When SnCs₂Te₄ (Pnma) is calculated with r2SCAN+rVV10, the D_calc is 5.11 g/cm^3, the signed distance to the hull of all other phases (positive above) is -9 meV atom⁻¹ and the energy of cohesion is 2.93 eV/atom. Measurements on SnCs2Te4 (orthorhombic) find a density of 5.04 g/cm³ (single crystal, calculated from lattice parameters, X-ray).

We ran r2SCAN on the Al₂CuAgTe₄ (132) surface (I-4) and found that its specific surface energy is 0.47 J/m2.

We ran r2SCAN on Ni₆O₇ (P-1) (remark: the magnetic order is undecided) and found that its magnetization M is 0.00 μB per atom.

When half-Heusler SnPdTi is calculated with r2SCAN, the shear elastic modulus is 53 GPa and the Young's modulus of elasticity is 141 GPa.